1. orthorhombic V₂InO₅ (No. 63): r²SCAN (remark: without scattering by electrons or spins; metallic, and in good metals electrons carry most of the heat; the lattice part leaves out scattering by electrons, so may be too high) lattice thermal conductivity along the a axis at 300 K from the Boltzmann transport equation with r2SCAN 5.32 W/m-K, κ_L along b at 300 K (r2SCAN, phonon BTE) 3.74 W/m-K, κ_L along c at 300 K (r2SCAN-BTE) 4.36 W/m-K, isotope-pure κ_ph at T = 300 K, averaged over directions (BTE, r2SCAN) 4.48 W/m-K, phonon thermal conductivity κ_ph in the direction where it is highest, from the Boltzmann equation with r2SCAN at 300 K 5.32 W/m-K
2. cubic Be₃ZnSe₄ (No. 215): r²SCAN lattice thermal conductivity along the a axis at 300 K from the Boltzmann transport equation with r2SCAN 28.81 W/m-K, κ_L along b at 300 K (r2SCAN, phonon BTE) 28.81 W/m-K, κ_L along c at 300 K (r2SCAN-BTE) 28.81 W/m-K, mean free path above which phonons carry half of the heat at 300 K (Boltzmann transport, r²SCAN) 166.9 nm, isotope-pure κ_ph at T = 300 K, averaged over directions (BTE, r2SCAN) 33.06 W/m-K, four-phonon contribution to the total scattering rate of heat-carrying phonons at 300 K (BTE, r2SCAN) 6.1 %